Simulation summary

r²SCAN predicts that Y3MgRhIr2In2 in Amm2 has an In 5s PDOS per atom integrated over occupied states of 1.2, an indium 5s band centre (filled states only, Fermi level at zero) of -6.19 eV, an In 5p PDOS per atom integrated over occupied states of 2.2 and an indium 5p band centre (filled states only, Fermi level at zero) of -2.90 eV.

r²SCAN gives SrPdZn2Si in Imm2 a volume of 19.3 A^3/atom.

r2SCAN+U predicts that Co2P3O10 in No. 2 has a largest spin magnetic moment in an atom-centered sphere of 2.92 μ_B.

r²SCAN gives Ca2Zn2Sn3 in No. 63 a ratio of absorption cross-section to particle volume for a small sphere suspended in water at wavelengths of 400 to 700 nm of 13 μm²/μm³ and a ratio of absorption cross-section to particle volume for a small sphere suspended in water at wavelengths of 700 to 1350 nm of 4.6 μm²/μm³.

r2SCAN+rVV10 predicts that C9H10NO9Tb in No. 2 has a mean Bader atomic volume of nitrogen of 13.3 Å3, a mean Bader atomic volume of hydrogen of 4.1 Å3, a mean Bader atomic volume of terbium of 13.3 Å3, a mean Bader atomic volume of carbon of 7.8 Å3 and a mean Bader atomic volume of oxygen of 16.1 Å3.

r2SCAN+rVV10 shifted to the HSE06 gap gives K2VSe3 in No. 2 a calculated energy difference ΔE (absorption onset minus band gap) of 0.05 eV, an optical absorption edge at 10 μm⁻¹ (direct transitions only) of 2.82 eV, a direct absorption coefficient at 589 nm of 0.00 per μm and a theoretical maximum power conversion efficiency of a 0.5 μm thick solar cell from direct absorption of 16.3 %.

r²SCAN gives LaRhGe in No. 14 a La 5d PDOS per atom integrated over occupied states of 2.1, a lanthanum 5d band centre (filled states only, Fermi level at zero) of -2.15 eV, a La 4f PDOS per atom integrated over occupied states of 0.2, a lanthanum 4f band centre (filled states only, Fermi level at zero) of -1.71 eV, a Rh 4d PDOS per atom integrated over occupied states of 8.3 and a rhodium 4d band centre (filled states only, Fermi level at zero) of -2.52 eV.

HSE predicts that BiCdSe2Br in C2/m has a calculated energy gap of 2.02 eV.

r²SCAN gives Ba4Mg in No. 67 a volume of 56.8 A^3/atom.

r²SCAN predicts that YAg6F12 in No. 148 has a B/G of 4.81, a compressional wave velocity of 3.75 km s⁻¹, a transverse acoustic velocity of 1.51 km s⁻¹, an average speed of sound of 1.71 km s⁻¹, a θ_Debye of 206 K and an amorphous limit of the lattice thermal conductivity of 0.61 W/m-K.

r²SCAN predicts that NbMnPd6 in No. 123 has a reflectance dip wavelength of 420 nm and a reflectance at the dip minimum of 61 %.

r2SCAN+rVV10 predicts that SnTe2S6 in No. 12 has a mean Bader atomic volume of tin of 14.6 Å3, a mean Bader atomic volume of tellurium of 19.9 Å3 and a mean Bader atomic volume of sulfur of 27.4 Å3.

r²SCAN predicts that BaMg2Zn3 in No. 63 has an ωp of 3.53 eV, a Fermi-surface rms average of vF of 4.72 ×10⁵ m/s, a product of electrical resistivity ρ and carrier mean free path λ of 20.0 ×10⁻¹⁶ Ω m², a ħω_p,min of 3.40 eV, a largest intraband plasma frequency of 3.71 eV and a ρ0λ along the best axis of 18.1 ×10⁻¹⁶ Ω m².

HSE predicts that NaLi3FeH6 in R-3m has a calculated minimum direct band gap of 3.94 eV and a calculated band gap with SOC of 3.69 eV.

r²SCAN gives Sc3AsP2 in No. 62 a Sc 3d PDOS per atom integrated over occupied states of 1.8, an As 4s PDOS per atom integrated over occupied states of 1.6, an arsenic 4s band centre (filled states only, Fermi level at zero) of -10.70 eV, an As 4p PDOS per atom integrated over occupied states of 4.0, an arsenic 4p band centre (filled states only, Fermi level at zero) of -2.58 eV and a P 3p PDOS per atom integrated over occupied states of 4.1.

r²SCAN gives Pt2Sb in No. 41 an unscreened Drude plasma frequency ħω_p of 3.12 eV, a minimum unscreened ħω_p over polarizations of 2.74 eV, a first (lowest) plasmon energy of 14.51 eV, a −ε′/ε″ (633 nm) of 0.05, a solar absorptance of an opaque sample of 39 % and a light transmittance τv of a 10 nm layer of 18 %.

r²SCAN gives WPd6Ga in No. 123 a shear modulus of 80.5 GPa, an elastic modulus of 213 GPa, a Poisson's ratio of 0.32, a ρ_calc of 12.5 g/cm^3, an inverse volume compressibility of 200 GPa and an elastic anisotropy index Aᵁ of 0.30.

r²SCAN predicts that MgMnSn in No. 62 has a Mn quadrupolar coupling magnitude of 9.46 MHz, a highest-frequency Mn NQR line of 2.57 MHz, a principal component of the electric field gradient at the tin site of -7.28 ×10²¹ V/m² and a quadrupole asymmetry parameter for tin of 0.91.

r²SCAN gives Rb3NaBe2F8 in P-3m1 a conduction-band effective mass of 0.53 m_0.

r²SCAN predicts that Ho3GaO6 in No. 36 has a C11 of 283 GPa, a C12 of 86.6 GPa, a C13 of 98.6 GPa, a C22 of 267 GPa, a C23 of 96.6 GPa and a C33 of 330 GPa.

r²SCAN predicts that Hf8RuTe6 in No. 59 has a Hf 5d PDOS per atom integrated over occupied states of 3.1, a hafnium 5d band centre (filled states only, Fermi level at zero) of -2.39 eV, a Ru 4d PDOS per atom integrated over occupied states of 7.3, a ruthenium 4d band centre (filled states only, Fermi level at zero) of -2.90 eV, a Te 5s PDOS per atom integrated over occupied states of 1.7 and a tellurium 5s band centre (filled states only, Fermi level at zero) of -12.26 eV.

r²SCAN gives strontium aluminum tantalate in No. 123 a mean Bader charge on strontium atoms of 1.61 e, a mean Bader charge on aluminum atoms of 2.59 e, a mean Bader charge on tantalum atoms of 3.02 e and a mean Bader charge on oxygen atoms of -1.47 e.

r²SCAN predicts that scandium hydroxide in No. 148 has an E above hull of 0.0 meV/atom, an E_coh of 4.86 eV/atom and a ρ_calc of 2.63 g/cm^3. Measurements on Sc(OH)3 (Im-3) find a density of 2.65 g/cm³.

r²SCAN gives Ca2Cu4AuGe3 in No. 115 a hyperbolic bandwidth of 0.00 eV and an average interband ε₂ between 800 and 2500 nm of 36.